Simulation summary

Compound; Symmetry; Case; Method; Result
rhombohedral SnPbLa₂O₆; R3̄; Pb-site In (In_Pb), 1 out of 4; PBE+D3(BJ); "total spin moment per cell 0.998 μB; maximum spin magnetic moment on a single atom 0.324 μB"
β-Si₃N₄; -; N-site O (O_N) (site 1 of 2), 1 out of 16; GGA-PBE; "lattice parameter along the a axis 7.711 Å; c-axis length 2.949 Å; average nearest-neighbor distance at the 3-coordinate dopant site 1.830 Å; volume change per atom 1.113 %"